Ta (space group Im-3m), in shear on (123) along [-1-11], other stresses relaxed | r²SCAN | distance between the Ta-Ta neighbours that the load stretches most (at 0% shear strain): 3.303 Å | distance between the Ta-Ta neighbours that the load stretches most (at 1.4% shear strain): 3.327 Å | distance between the Ta-Ta neighbours that the load stretches most (at 3.5% shear strain): 3.364 Å | distance between the Ta-Ta neighbours that the load stretches most (at 7% shear strain): 3.424 Å | distance between the Ta-Ta neighbours that the load stretches most (at 10.5% shear strain): 3.485 Å | distance between the Ta-Ta neighbours that the load stretches most (at 14% shear strain): 3.538 Å